DFT results

Crystal, System, Theory, Remark, Activation energy of the forward reaction [eV]
threefold-coordinated Si atom bonded to two O and one Si near the interface of SiO2 on Si0.75Ge0.25(110) strained to the in-plane lattice constant of Si, "1.4 Å into the amorphous SiO2 from interface 1, total charge 0, reaction: Si-H + HCl → Si-Cl + H2", HSE06, one path at one site in one model; not checked against measurements, 1.33